Calculated properties

According to HSE06 hybrid DFT, Ca1 Mg1 Sb1 in No. 139 has a bulk modulus of 46 GPa.
At the MACE-MPA-0 (machine-learned potential) level, C2 Cu1 K1 in No. 123 shows a bulk modulus of 39 GPa.
According to r2SCAN meta-GGA, ordered Sn<sub>0.3</sub>Si<sub>0.7</sub> in No. 160 has a shear modulus (Hill average) of 47.97 GPa, a Young's modulus (Hill average) of 118.1 GPa, an elastic constant C11 of 140.8 GPa, an elastic constant C12 of 41.42 GPa, an elastic constant C13 of 33.54 GPa and an elastic constant C33 of 159.6 GPa.
At the PET-OMAD-S (machine-learned potential) level, Ca1 Ru1 Si2 in No. 123 shows a shear modulus (Hill average) of 61.63 GPa, a Young's modulus (Hill average) of 156.2 GPa, an elastic constant C11 of 178.0 GPa, an elastic constant C12 of 64.96 GPa, an elastic constant C13 of 86.86 GPa and an elastic constant C33 of 176.0 GPa.
At the GGA-PBEsol level, Ga5 In1 Sb6 in No. 146 shows a shear modulus (Hill average) of 27.72 GPa, a Young's modulus (Hill average) of 69.98 GPa, an elastic constant C11 of 89.75 GPa, an elastic constant C12 of 33.09 GPa, an elastic constant C13 of 23.11 GPa and an elastic constant C33 of 103.5 GPa.
At the PET-OMat-S (machine-learned potential) level, Cd1 Cu2 I4 in No. 111 shows a volume of 34.3 Å³/atom.
At the GGA-PBEsol level, Ba1 Li1 Sb1 in No. 129 (remark: without LO-TO splitting) shows a highest zone-center phonon of 338 cm-1.
According to r2SCAN meta-GGA, GaBP2 in P-4m2 has an electron effective mass of 0.26 m_e.
At the HSE06+D3(BJ) level, Al1 H1 Se1 in No. 1 shows a volume of 20.5 Å³/atom.
According to r2SCAN meta-GGA, Cd1 O3 Sr2 in No. 44 (biaxially strained by +0.8% in the (001) plane) has a volume of 16.0 Å³/atom.
At the HISS level, Al1 Si2 Y2 in No. 71 (biaxially strained by +0.5% in the (001) plane) shows a lowest optical phonon at the zone centre (negative if imaginary) of 150.2 cm⁻¹.
According to GGA-PBEsol, I6 In2 Rb1 Y1 in No. 146 has an elastic constant C13 of 9.43 GPa, an elastic constant C33 of 11.24 GPa, an elastic constant C44 of 4.40 GPa, a Poisson's ratio (Hill average) of 0.414, a longitudinal speed of sound in a polycrystal of 1.829 km/s and a transverse speed of sound in a polycrystal of 0.701 km/s.